derived from r2SCAN and from diffusion Monte Carlo on cohesion (with LDA's fixed nodes) gives alpha-B2O3 in P3_121, trigonal a DMC cohesive energy density of 0.733 eV/Å³. derived from r2SCAN and from diffusion Monte Carlo on cohesion (with LDA's fixed nodes) predicts that B46C13 in P1, triclinic has a DMC cohesive energy density of 0.909 eV/Å³.